First-principles data

ZrPtSi2 (zirconium platinum silicide) [#51] / MACE-MPA-0 (machine-learned potential) / average volume per atom 17 A^3/atom
InGaO3 [R3c] / DFT (r2SCAN) / E_f -1.9 eV atom⁻¹
ordered Hf0.5Zr0.5C [#123], zirconium-site titanium, sublattice concentration 1/8 / DFT-PBEsol / N(E) within ~0.4 eV of EF 0.150 states/eV per atom
Nb-Sn compound NbSn2 [#70], (010) face, film thickness 5.0 Å / DFT-PBE / work function Φ 4.0 eV
CuGaS2 (copper gallium sulfide) [#31], (100) face, film thickness 5.7 Å / r²SCAN+D3(BJ)-ATM / IP 5.5 eV
rocksalt YS(001) surface [#225], film thickness 16.4 Å / DFT (LDA) (remark: doubtful: it includes the strain energy of another functional's geometry) / E_surf 0.8 J m-2
marcasite-type NiSb2, neutral nickel vacancy, nickel-rich, 24 atoms/cell / DFT (r2SCAN) / formation energy 1.8 eV
LiNbO2 [P63/mmc], (11-20) surface, 7.2 Å film / DFT (LDA) / E_vac − E_CBM 3.0 eV
In2AlAsSb2(010) surface [#44], film thickness 6.6 Å / HSE06@PBE / E_vac − E_CBM 4.3 eV
TaWMo2Ge4Si4 [#44] / PW91 (remark: doubtful: it includes the strain energy of another functional's geometry) / formation energy referenced to the Amm2 phases of WMoGe2Si2 and TaMoGe2Si2 4.415 meV/atom
ordered In0.2Al0.8P [#160] / DFT-PBEsol (remark: without LO-TO splitting) / ω_max(Γ) 465 cm⁻¹
SnO2 [P3221], (0001) surface, 8.4 Å film / DFT-PBE / IP 7.3 eV [measured: SnO2 (P42/mnm): ionisation energy 7.9 eV (valence band maximum relative to vacuum)]
Au4CoCuSn2 [I4mm] / DFT-PBEsol (remark: doubtful: the cell and its end members may not have kept one structure) / formation energy referenced to the P4mm phases of Au2CuSn and Au2CoSn 21.48 meV/atom
LiAgCl2 (lithium silver chloride) [#160], silver-site magnesium, 25% Mg-doped / DFT-PBE (remark: doubtful: the moment doesn't fit the electron count, so bands are partly filled on this k-mesh) / calculated width of the largest electronic gap close to EF 1.546 eV / calculated E_gap (HOMO-LUMO) 0.000 eV
Ag10SbPS8 [Cm] / DFT-PBEsol / average electron effective mass 0.29 m0
Bi2OS2, bismuth-site silicon (4-fold site) in a sheet, sublattice concentration 1/8 / DFT-PBEsol (remark: doubtful) / work function Φ 3.5 eV
VFeN2 (vanadium iron nitride) [#115], vanadium-site chromium, sublattice concentration 1/8 / DFT-PBEsol / ΔE_sub 0.9 eV
Fe3Co5Pt2 [P4/mmm] / DFT (r2SCAN) / N(E) within ~0.4 eV of EF 0.529 states/eV per atom / spin polarization near the Fermi level -51.50 % / maximum spin magnetic moment on a single atom 3.066 Bohr magnetons
BeGeAs2(11-20) surface [#156], film thickness 3.8 Å / DFT-PBE / E_vac − E_CBM 4.1 eV
TaNbCo4 [F-43m], Al substituting for Co, 1 in 16 / PET-OMat-S (machine-learned potential) / ΔE_sub -0.8 eV
ScIn3Te4 (scandium indium telluride), film, in (100) orientation,, approx. thickness 8 Å, S instead of the outermost Te / PW91 / E_vac − E_CBM 4.8 eV
InAlS3 [R32] / DFT-PBEsol / unit cell dimension a 6.316 angstrom / length of lattice vector c 16.89 angstrom / volumetric mass density 4.063 g/cm3 / average nearest-neighbor distance 2.448 angstrom / average distance d_avg from S to the 4 nearest atoms 2.521 angstrom
ordered W0.75Mo0.25Se2 [#25], neutral tungsten vacancy (site 3 of 3), 24 atoms per supercell / PBE+D3(BJ) (remark: doubtful: the moment doesn't fit the electron count, so bands are partly filled on this k-mesh) / M_tot per cell 0.750 Bohr magnetons / maximum spin magnetic moment on a single atom 0.106 Bohr magnetons
M'-type YTaO4(010) surface, film thickness 16.3 Å / DFT-PBEsol / IP 7.6 eV
ordered MgS0.875Se0.125 [#156], sulfur-site phosphorus (site 3 of 7), 4.76% P-doped / DFT-PBEsol / unit cell dimension a 4.031 angstrom / length of lattice vector c 26.25 angstrom / average distance from the dopant site to its 4 nearest neighbors 2.536 angstrom / change in average atomic volume 0.520 %
ordered Cd0.25Zn0.75O [#156], oxygen-site phosphorus (site 3 of 8), sublattice concentration 1/24 / DFT (r2SCAN) / unit cell dimension a 3.320 angstrom / length of lattice vector c 21.99 angstrom / average distance from the dopant site to its 4 nearest neighbors 2.282 angstrom / change in average atomic volume 2.416 %
Ca2SrPBi, (110) film, about 9 Å thick (on the ordered crystal's own axes) / PBE+D3 / E_vac − E_CBM 3.4 eV
ordered In0.5Ga3Al1.5SbP6 [#5] / DFT (r2SCAN) / average distance d_avg from In to the 4 nearest atoms 2.514 angstrom / average distance d_avg from Sb to the 4 nearest atoms 2.635 angstrom
Li2Zn2GaSb (lithium zinc gallium antimonide) [#6], neutral gallium-on-antimony antisite (next to 6 Li and 5 Zn), 36 atoms per supercell / DFT-PBE / N(E) within ~0.4 eV of EF 0.241 states/eV per atom
Pt-Pd compound Pt4Pd [#12], (100) face, film thickness 12.0 Å / DFT-PBEsol / E_surf 2.2 J m-2
In2BAs3 [P3m1], neutral In interstitial, under +3% of biaxial strain in the (0001) plane (on the ordered crystal's own axes), 24-atom cell / WC / N(E) within ~0.4 eV of EF 0.170 states/eV per atom
ZnSnO3 (zinc tin oxide) [#12] / MACE-MPA-0 (machine-learned potential) / average volume per atom 13 A^3/atom